Simulation summary

* C$_{24}$H$_{16}$F$_4$I$_2$N$_2$ (P$\bar{1}$), uniaxial [010] strain of +2.4%, laterally clamped: MS-PBEl (remark: doubtful) hole effective mass m$_h$* harmonically averaged over directions 3.515 m0